DFT results

We ran r2SCAN on Mo2Nb3 in I4/mmm and found that its (ρλ)_max (worst transport axis) is 9.31 ×10⁻¹⁶ Ω m².
When Mg6PtAg in R-3m is calculated with r2SCAN, the Mg–Mg nearest-neighbor distance is 2.80 angstrom, the distance between the nearest magnesium and platinum atoms is 2.82 angstrom and the distance between the nearest magnesium and silver atoms is 2.90 angstrom.
When Cs2PaS6Sc2 in C2/m is calculated with r²SCAN+rVV10, the Sc quadrupolar coupling constant CQ (absolute value) is 3.18 MHz and the highest pure quadrupole resonance frequency of scandium is 0.682 MHz.
When GeIr2Mg2 in P4/mbm is calculated with r2SCAN, the distance between the nearest iridium and germanium atoms is 2.40 angstrom and the distance between the nearest magnesium and iridium atoms is 2.74 angstrom.
When Cl5LiNp in C2/c is calculated with r²SCAN+U, the on-site magnetic moment m_Np is 2.86 Bohr magnetons.
When HfNi5Sb in P4/mmm is calculated with r2SCAN, the modulus of rigidity (G) is 48.0 GPa, the Young's modulus of elasticity is 131 GPa, the Poisson's ratio ν is 0.36, the crystal density is 10 g/cm3, the bulk modulus is 161 GPa and the elastic anisotropy index Aᵁ is 0.88.
When NiPd6Pt in P4/mmm is calculated with r2SCAN, the spectral reflectance R(λ) at 450 nm is 66 %, the spectral reflectance R(λ) at 550 nm is 71 %, the spectral reflectance R(λ) at 633 nm is 75 % and the spectral reflectance R(λ) at 650 nm is 76 %.
We ran r2SCAN on N3NbSr2 in C2/c and found that its r2SCAN band gap without spin-orbit coupling is 1.40 eV.
We ran r2SCAN on Er2MnC4 in P-1 and found that its mean atoms-in-molecules (AIM) basin volume for Er is 14.0 Å3, its mean atoms-in-molecules (AIM) basin volume for Mn is 11.4 Å3 and its mean atoms-in-molecules (AIM) basin volume for C is 12.6 Å3.
We ran r2SCAN on AgLa8Rh5 in I-4 and found that its stiffness coefficient c11 is 88.0 GPa, its stiffness coefficient c12 is 38.7 GPa, its stiffness coefficient c13 is 41.7 GPa, its stiffness coefficient c33 is 90.7 GPa, its stiffness coefficient c44 is 12.6 GPa and its stiffness coefficient c66 is 8.8 GPa.
When Br3Cl2Os in P-1 is calculated with r²SCAN+rVV10 shifted to the HSE06 gap, the theoretical absorption onset relative to the band gap is 0.10 eV, the photon energy at which the direct absorption coefficient reaches 10 μm⁻¹ is 1.84 eV, the α_direct at λ = 589 nm is 32 per μm and the ideal solar cell efficiency η (thickness L = 0.5 μm, direct absorption) is 29.2 %.
When Ag2Au4CaSn in R-3m is calculated with r2SCAN, the density of states at the Fermi level with spin-orbit coupling is 0.24 per eV per atom.
When AgBrCl in Cm is calculated with r²SCAN+rVV10, the net magnetization is 0.00 μB/atom.
We ran r2SCAN on VMoRh in P4/nmm and found that its real part of the dielectric function at 633 nm is 0.80 and its imaginary relative permittivity (2nk) at 633 nm is 40.
We ran r²SCAN+rVV10 on BaBiPt2Sb in P2_1/m and found that its number of 6p electrons per bismuth atom in filled states is 3.6, its bismuth 6p band centre (filled states only, Fermi level at zero) is -3.40 eV, its number of 5s electrons per antimony atom in filled states is 1.7, its antimony 5s band centre (filled states only, Fermi level at zero) is -9.70 eV, its number of 5p electrons per antimony atom in filled states is 3.6 and its antimony 5p band centre (filled states only, Fermi level at zero) is -3.70 eV.
We ran r²SCAN+rVV10 on CClF3 in Cmc2_1 and found that its effective mass of electrons is 2.40 m0.
When Ag3BiCd2O6 in C2/m is calculated with r2SCAN, the stiffness coefficient c44 is 4.7 GPa, the stiffness coefficient c55 is 6.5 GPa, the stiffness coefficient c66 is 32.3 GPa, the stiffness coefficient c15 is -2.1 GPa, the stiffness coefficient c25 is -0.4 GPa and the stiffness coefficient c35 is -5.8 GPa.
When F4Ti in P-1 is calculated with r²SCAN+rVV10, the stiffness coefficient c24 is 3.8 GPa, the stiffness coefficient c25 is 0.8 GPa, the stiffness coefficient c26 is -1.3 GPa, the stiffness coefficient c34 is -3.4 GPa, the stiffness coefficient c35 is -2.2 GPa and the stiffness coefficient c36 is -0.6 GPa.
When BaSrPt8B2 in P6/mmm is calculated with r2SCAN, the enthalpy of formation is -0.65 eV/atom.
When Ac2CeK3Se6 in C2/m is calculated with HSE06, the theoretical electronic band gap is 3.16 eV.
We ran r2SCAN on Ti2CS in P63/mmc and found that its average QTAIM charge of Ti is 1.66 e, its average QTAIM charge of C is -2.03 e and its average QTAIM charge of S is -1.29 e.
When Sc2HfGa9 in P4/mmm is calculated with r2SCAN, the spectral reflectance R(λ) at 450 nm is 67 %, the spectral reflectance R(λ) at 550 nm is 65 %, the spectral reflectance R(λ) at 633 nm is 63 % and the spectral reflectance R(λ) at 650 nm is 63 %.
When Sc4IrPt2Zn in R-3m is calculated with r2SCAN, the stiffness coefficient c11 is 214 GPa, the stiffness coefficient c12 is 101 GPa, the stiffness coefficient c13 is 93.8 GPa, the stiffness coefficient c33 is 216 GPa, the stiffness coefficient c44 is 52.7 GPa and the stiffness coefficient c14 is -6.8 GPa.
When Li2Be2S3 in C2/c is calculated with r2SCAN, the distance between the nearest beryllium and sulfur atoms is 2.07 angstrom and the distance between the nearest lithium and sulfur atoms is 2.37 angstrom.